PBEsol predicts that rhombohedral HgZnSeTe (R3m) (remark: without LO-TO splitting) has a highest phonon wavenumber at q = 0 (without LO–TO splitting) of 175 cm-1.
SevenNet-l3i5 (machine-learned potential) gives MgCuP (Pnma) (+2% biaxial strain in the (100) plane, other dimensions held) (remark: without LO-TO splitting) a highest phonon wavenumber at q = 0 (without LO–TO splitting) of 278 cm-1.